Calculated properties

PBEsol gives La3Te2S (P-3m1) a formation enthalpy of -1.8 eV per atom.

r2SCAN predicts that Sc3NiSi3 (C2/m) has a formation enthalpy of -0.9 eV per atom.

r2SCAN gives Ba2Cu2CoO2S2 (I4/mmm) a formation enthalpy of -1.5 eV per atom.

r2SCAN gives ZrIr (Cmcm) a formation enthalpy of -1.0 eV per atom.